Simulation summary

compound, system, method, remark, net spin on the atom (in its Voronoi cell) [electrons]
c-elemental silicon, "Mo_{i} defect, charge +1, spin 1/2, about C3v symmetry, nucleus: Si with 4 Si at 2.35 to 2.36 Å, 4.5 Å from the atom with the most spin, mean of 6 alike", DD-PBE0 on HSE06 geometries, sensitive to the k-mesh, 0.003